Calculated properties

When cubic SiC (3C, F-43m) with 3.12% of the carbon atoms replaced by zinc (1.5×10²¹ cm⁻³) (periodic charge-neutral doping, pristine r2SCAN lattice constants, SOC not included) is calculated with LAK on r²SCAN geometries (remark: not checked against measurements; the valence band edge is ill-defined), the calculated average energy of the spin-majority Zn p gap state, referenced to the valence-band maximum is 1.20 eV, the calculated bottom of the Zn p in-gap level in the majority-spin channel, referenced to the valence band maximum is 0.89 eV, the calculated E_top of the majority-spin Zn p gap level − E_VBM is 1.46 eV, the fractional occupation of the in-gap Zn p level in the majority spin channel is 100 % and the Zn-projected weight of the majority-spin Zn p level within the bandgap is 29 %.